Crystal, Case, Theory, Remark, "Lowest principal value of the elastic dipole difference, saddle point minus orientation-averaged ground state (positive = expansive) [eV]", "ΔP2 (ΔP1 ≤ ΔP2 ≤ ΔP3), principal values of the saddle-point elastic dipole minus the orientation-averaged ground-state dipole, positive = expansive [eV]", "Highest principal value of the activation elastic dipole tensor (saddle point minus orientation-averaged ground state, positive for expansion) [eV]"
Si (silicon), "La diffusing interstitially, path: the lowest for long-range travel, charge +3", r2SCAN meta-GGA, a change of spin could lower the barrier; this method missed its lab check, -5.3, -4.9, 10.5
4H-silicon carbide, "B diffusing interstitially, path: the lowest for long-range travel within one plane, charge +3", r2SCAN meta-GGA, a rival form or path lies close; not checked against measurements, -1.0, 6.2, 11.2
baddeleyite-type hafnium oxide, "Ta diffusing interstitially, path: the lowest for long-range travel along one line, charge +2", DFT (PBEsol), a rival form or path lies close; the supercell may bias an open shell's anisotropy; not checked against measurements, -10.5, 7.3, 20.7
zinc-blende SiGe, "Na diffusing interstitially, an ordered alloy, path: the lowest for long-range travel, charge +1", DFT (PBEsol), not checked against measurements, -4.3, 5.0, 5.0
tetragonal germanium dioxide, "C diffusing interstitially, path: the lowest for long-range travel, charge +2", r2SCAN meta-GGA, not checked against measurements, -3.7, -0.6, 12.5
cubic diamond (carbon), "H diffusing interstitially, path: the lowest for long-range travel, charge +1", r2SCAN meta-GGA, this method missed its lab check, -5.5, -3.1, -0.9
corundum (alumina), "Al-vacancy-assisted migration of Al-site Ge, path: the lowest for long-range travel within one plane, charge -2", r2SCAN meta-GGA, a rival form or path lies close; not checked against measurements, -10.5, -0.4, 19.7
GaN (gallium nitride), "Ni diffusing interstitially, path: the lowest for long-range travel within one plane, charge +2", r2SCAN meta-GGA, a rival form or path lies close; the supercell may bias an open shell's anisotropy; not checked against measurements, 4.3, 6.4, 16.3